Computed values

Compound  Symmetry  System  Functional  Frequency below which phonons contribute 50% of κL [cm^-1]  Frequency below which phonons contribute 90% of κL [cm^-1]
orthorhombic Ba2La2Se5  #64  temperature: 600 K  r2SCAN+rVV10  36  108
YAuSe2  Pmn21  at 300 K  r2SCAN+rVV10  52  126
tetragonal AgGaSiS4  #82  temperature: 600 K  DFT (r2SCAN)  29  102
monoclinic Sn2WO5  #14  temperature: 600 K  r2SCAN+rVV10  30  299
SrYCuTe2Se  Cmcm  at 300 K  r2SCAN+rVV10  41  112
Sr2LaPtO6  P21/c  at 600 K  DFT (r2SCAN)  48  140
tetragonal EuClF  #129  temperature: 600 K  DFT (r2SCAN)  55  231
orthorhombic Mg2OSe  #59  temperature: 600 K  DFT (r2SCAN)  94  381
BiZn2VO6  P-1  at 300 K  DFT (r2SCAN)  43  201
trigonal LiRhS2  #164  temperature: 600 K  DFT (r2SCAN)  116  177
tetragonal Gd2VO4(AsO4)  #119  temperature: 600 K  DFT (r2SCAN)  62  151
orthorhombic BaSiN2  #64  temperature: 600 K  DFT (r2SCAN)  72  516
tetragonal LaYO2Te  #107  temperature: 600 K  DFT (r2SCAN)  74  392
orthorhombic LaY2TaO7  #63  temperature: 300 K  DFT (r2SCAN)  62  209
hexagonal Ca6CoN5  #193  temperature: 300 K  DFT (r2SCAN)  78  205
orthorhombic Y3O2F5  #62  temperature: 300 K  DFT (r2SCAN)  68  183
orthorhombic BaLaCuTe3  #62  temperature: 300 K  r2SCAN+rVV10  34  89
3R-Lu2CCl2  -  temperature: 300 K  r2SCAN+rVV10  60  159
orthorhombic Nd2WO6  #19  temperature: 600 K  DFT (r2SCAN)  41  109
cubic Ba2MnZrO6  #225  temperature: 600 K  r2SCAN+U  69  287
tetragonal Cr2ReO6  #136  temperature: 600 K  r2SCAN+U  83  244
trigonal BiSiTe3  #162  temperature: 300 K  r2SCAN+rVV10  25  61
tetragonal ZnMnAl4Se8  #81  temperature: 600 K  r2SCAN+rVV10  38  86
orthorhombic ZnTiN2  #33  temperature: 600 K  DFT (r2SCAN)  63  124